DFT results

HSE06 ΔSCF on r2SCAN geometries run on amorphous In-Ga-Zn oxide (In:Ga:Zn = 2:2:1), metal with a share of the trapped electrons at interstitial H (charge -1; with two electrons trapped on metals) (remark: not checked against measurements; a learned potential made the glass; some sites may ionize in a larger cell; some sites aren't minima in HSE06; some sites include a lasting rearrangement of the glass; most sites are probably less stable than at charge +1) finished: In 3d binding energy shift scatter (1σ, 40 sites where the selected atom is In) = 0.26 eV
LAK ΔSCF on r2SCAN geometries run on non-crystalline InGaZnO₄ formed by cooling at 3 kelvin per picosecond, nearest metal to an H on metal at an O vacancy holding one H (charge -1; with two electrons trapped on metals) (remark: not checked against measurements; a learned potential made the glass; some sites may ionize in a larger cell; most sites are probably less stable than at charge +1) finished: In 3d binding energy shift scatter (1σ, 6 sites where the selected atom is In) = 0.32 eV
HSE06 ΔSCF on r2SCAN geometries run on amorphous In-Ga-Zn oxide (In:Ga:Zn = 5:1:6), metal atom (of those within 4 Å) whose 1s level changes most at interstitial H (charge +1) (remark: not checked against measurements; a learned potential made the glass; some sites include a lasting rearrangement of the glass) finished: In 3d binding energy shift scatter (1σ, 13 sites where the selected atom is In) = 0.31 eV
HSE06 ΔSCF on r2SCAN geometries run on amorphous In-Zn oxide (In:Zn = 5:1), metal with a share of the trapped electrons at interstitial H (charge -1; with two electrons trapped on metals) (remark: not checked against measurements; a learned potential made the glass; most sites may ionize in a larger cell; some sites aren't minima in HSE06; most sites include a lasting rearrangement of the glass; most sites are probably less stable than at charge +1) finished: In 3d binding energy shift scatter (1σ, 44 sites where the selected atom is In) = 0.23 eV
LAK ΔSCF on r2SCAN geometries run on amorphous In-Ga-Zn-O (In:Ga:Zn = 5:1:3), nearest metal to an H on metal at an O vacancy holding two H (charge +2) (remark: not checked against measurements; a learned potential made the glass; some sites include a lasting rearrangement of the glass) finished: In 3d binding energy shift scatter (1σ, 5 sites where the selected atom is In) = 0.28 eV